[DFT-r2SCAN] Y₃Ir₂PtIn₂Sn in Amm2: lightness in the CIE L*a*b* color space = 74, redness (a*) = 0.00, b* = -4, C* (CIELAB color) = 4
[DFT-r2SCAN] YNi₂Tl in Pmma: lightness in the CIE L*a*b* color space = 79, redness (a*) = 1, b* = 2, C* (CIELAB color) = 2